Computed values

Task: estimate the r²SCAN+D3(BJ) result for AgSbS16F6 [C2/c].
Answer: wavenumber of the lowest-lying optical phonon at the Brillouin zone centre (negative if imaginary) 24.21 cm-1

Task: estimate the PBEsol result for Ti2Cu2Co2ZnAl [P-4m2].
Answer: wavenumber of the lowest-lying optical phonon at the Brillouin zone centre (negative if imaginary) 92.49 cm-1

Q: What does r²SCAN+D3(BJ) give for rhombohedral AsCl₃ [R3̄] (at 1.5 GPa)?
A: The wavenumber of the lowest-lying optical phonon at the Brillouin zone centre (negative if imaginary) is 61.72 cm-1.

Q: What does PET-OMat-S (machine-learned potential) give for hexagonal Nb₆FeSn₂ [P6̄2m]?
A: The wavenumber of the lowest-lying optical phonon at the Brillouin zone centre (negative if imaginary) is -75.39 cm-1.